Compound & Symmetry & Functional & Mean interband ε2 from 800 to 2500 nm \\
\hline
trigonal Zr2Ni3AuAl2 & P3m1 & r²SCAN & 25 \\
tetragonal ScAgAl2 & P4/mmm & r²SCAN & 29 \\
tetragonal La2MnAgN & P4/mmm & r²SCAN & 25 \\
tetragonal LaCo2BP & I4mm & r²SCAN & 30 \\
monoclinic Pt8Zn2Ga & C2/m & r²SCAN & 55 \\
Ir2GeAs & Pmc21 & r²SCAN & 9.2 \\
orthorhombic TiNb4B6 & Cmmm & r²SCAN & 39 \\
orthorhombic Y2IrPtIn4 & Amm2 & r²SCAN & 26 \\
ZrCuAuAl & P63mc & r²SCAN & 20 \\
rhombohedral La2Ir7 & R-3m & r²SCAN & 57 \\
Pd2Cu2Au & C2/m & r²SCAN & 34 \\
orthorhombic RhSb2 (rhodium diantimonide) & Pnnm & r²SCAN & 9.3 \\
tetragonal Mn3Rh & I4/mmm & r²SCAN & 35 \\
Hf7As2P2 & Imm2 & r²SCAN & 34 \\
tetragonal IrPdIn2 & P4/mmm & r²SCAN & 13 \\
tetragonal CoRh2Pt & P4/mmm & r²SCAN & 67 \\